PBEsol (partly with r2SCAN force constants) + T-matrix and Boltzmann transport predicts that Zn-site Ga in zinc monoxide (ZnO) (direction-averaged, q = +1, n$_{def}$ = 1e20 cm⁻³, carrier-phonon scattering not included) (remark: the same calculation in r2SCAN missed its lab check on dopants that give free carriers; the defect's scattering is probably a little low) has a lattice thermal conductivity κ$_{L}$ at room temperature including only the force-constant perturbation of the defect of 42.5 W m-1 K-1.